gallium nitride, complex of an interstitial F atom and a Sc-on-Ga substitution, charge 0, spin 1/2, about Cs symmetry, nucleus: F with 1 Sc at 1.94 Å and 1 N at 2.17 Å, part of the defect, 2.17 Å from the atom with the most spin by DFT-HSE06 (remark: this charge is never the stable one; in a test radical the isotropic part was over 25% off the all-electron value) -> principal ¹⁹F hyperfine value (smallest in size) 170 MHz, principal ¹⁹F hyperfine value (middle in size) 171 MHz, principal ¹⁹F hyperfine value (largest in size) 610 MHz, core-polarization part of the isotropic ¹⁹F hyperfine coupling -98.1 MHz